HISS predicts that interstitial O near the interface of amorphous Al2O3 on amorphous InGaZnO4 (5.0 Å into the amorphous Al2O3 from interface 2, bonded to 1 O at charge +2, bonded to 3 Al at charge -2) (remark: one site in one model; shallow levels aren't counted; its depth differs with its charge) has a stable charge state at the VBM of amorphous InGaZnO4 of 2 e and a stable charge state at the CBM of amorphous InGaZnO4 of -2 e. r²SCAN on r²SCAN+rVV10 geometries predicts that a surface Ru atom (bonded to 3 H and 9 Ru, and to Si of the adsorbate; 0.2 Å above the adsorbate-free surface's top heavy atom) beside intact adsorbed SiH2 on 1 ML H(fcc)/Ru(0001) (coverage 0.99 × 10¹⁴ cm⁻²) (remark: a bond of the surface opens) has a ground-state Bader charge of Ru of 0.11 e and a Bader charge on core-ionised Ru, counting the hole's positive charge of -0.19 e. B3LYP-D4/C-PCM gives the first intermediate in the aqueous cleavage of the Ge-Ge bond of GeH(GeH3)(OH)-GeH3 (a cluster model of germanium) by OH⁻ with N(CH3)4⁺ (3 further explicit waters, etchant at 1 mol/L, its parts already together, associative path; at this point: adduct) a r(Ge–Ge_leaving) of 2.442 Å. DFT (r2SCAN) predicts that zinc interfacial diffusion at the coincidence-lattice interface of Cu(111) against Ta-terminated WC-type TaN(0001) (commensurate 4:3 interface supercell, rotated 30°, TaN strained -0.6%/-0.6%) (remark: this method missed its lab check; an idealized interface) has a segregation energy from the energetically most favorable site in bulk copper (negative if exothermic) of -0.06 eV. r²SCAN on HSE06 geometries predicts that the aluminum–magnesium complex (Al_Ga–Mg_Ga) in beta-gallia (charge +1, spin 1, on the Ga site with 6 O at a mean 2.00 Å and the Ga site with 6 O at a mean 2.00 Å, about C1 symmetry, nucleus: Ga with 4 O at 1.81 to 1.92 Å, 1.92 Å from the atom with the most spin) (remark: the isotropic part lacks core polarization; in a test radical the isotropic part was over 25% off the all-electron value) has a ⁶⁹Ga isotropic hyperfine coupling of -40.0 MHz and a ⁶⁹Ga anisotropic hyperfine parameter b (A∥ = a + 2b) of 0.98 MHz. hybrid DFT (HSE06) gives In on Al's site in α-Al2O3 (space group R-3c) (net spin 1 μB at charge +1 and 0 μB at charge 0) a (+/0) CTL above the VBM of 0.26 eV and a (+/0) CTL below the CBM of 7.85 eV. RPBE ΔSCF on r²SCAN+rVV10 geometries predicts that a surface Ti atom (bonded to 8 Si, and to Cl of the adsorbate; level with the adsorbate-free surface's top heavy atom; one of 3 alike) beside reacted WCl5 (split into Cl4W (on Si and Ti) and Cl (on Ti)) on bare (001) surface of C54-TiSi2 (coverage 0.64 × 10¹⁴ cm⁻²) (remark: its lab check passed, but had no case like this; the thin slab distorts; the surface is metastable, as it has a lower form; its calibration, in a metal, may not carry over; other products may be lower) has a BE(Ti 2p3/2) relative to the Fermi edge with single-line experimental calibration of 453.95 eV. PBEsol ΔSCF on r²SCAN+rVV10 geometries predicts that a C atom (in C8H17CoN2; bonded to H, N and 2 C; one of 2 alike) of the adsorbed product of the step O-H* + Co(iPr-amd)2 → O-Co(iPr-amd)* + HiPr-amd (iPr-amd = N,N'-diisopropylacetamidinato) on (101)-oriented α-cristobalite SiO2 with a single-silanol surface concentration of 4.9 × 10¹⁴ cm⁻² (coverage 0.61 × 10¹⁴ cm⁻²) (remark: its lab check passed, but had no case like this; the product may have lower forms) has a C 1s BE (vs. E_vac of the adsorbate-free surface, one-point calibration to experiment) of 291.09 eV.